Simulation summary

crystal & space group & case & method & remark & result \\
\hline
ZrMoSi(110) slab & No. 69 & 4.4 Å thick film & PBE & - & surface energy σ 1.93 J m⁻² \\
Hf2CoNi3Si4 & Cm & (010) surface, 7.4 Å film & r2SCAN & doubtful: it includes the strain energy of another functional's geometry & surface energy σ 2.44 J m⁻² \\
Ti2CoAl3 & Pmm2 & neutral Al vacancy (site 5 of 6), 48-atom cell & PBEsol & - & mean outward displacement of first-shell atoms from the defect site -0.109 angstrom; maximum displacement of a host atom from its unrelaxed position 0.461 angstrom \\
Al$_4$HfZrC$_5$ & No. 160 & neutral interstitial C, simulation box of 33 atoms & PBEsol & - & average DOS within approximately ±0.4 eV of the Fermi level 0.127 states/eV per atom \\
TiCo(110) slab & No. 221 & 12.5 Å thick film & MACE-MPA-0 (machine-learned potential) & - & surface energy σ 1.82 J m⁻² \\
rutile TiO2 & P42/mnm & (100) surface, 4.6 Å film & PBEsol & - & average nearest-neighbor distance ⟨d$_{NN}$⟩ 1.814 angstrom; extent of the slab's atomic coordinates along the surface normal 4.086 angstrom; minimum nearest-neighbour distance 1.804 angstrom \\
h-TiAl$_2$(100) slab & - & 3.9 Å thick film & EAM (force field) & - & surface energy σ 1.17 J m⁻² \\
Pt$_3$SeS$_5$ & - & atomically thin sheet & PBE & doubtful & electron affinity 4.61 eV \\